[r²SCAN+rVV10] tetragonal Y4Bi3Te (space group I4/mmm, no. 139): ΔH_f = -1.3 eV per atom
[r²SCAN] AgZn2O(BO3) (space group P21/c): ΔH_f = -1.6 eV per atom
[r²SCAN] tetragonal FePt2 (space group I4/mmm, no. 139): ΔH_f = -0.3 eV per atom
[r²SCAN] tetragonal CaHfPt2 (space group P4/mmm, no. 123): ΔH_f = -1.1 eV per atom
[r²SCAN] cubic TbCu2In (space group Fm-3m, no. 225): ΔH_f = -0.4 eV per atom
[r²SCAN] cubic hafnium monosulfide (space group Fm-3m, no. 225): ΔH_f = -1.2 eV per atom
[r²SCAN] InGa3N4 (space group Cm): ΔH_f = -0.5 eV per atom
[r²SCAN] orthorhombic Sc7Si2Te2 (space group Imm2, no. 44): ΔH_f = -0.9 eV per atom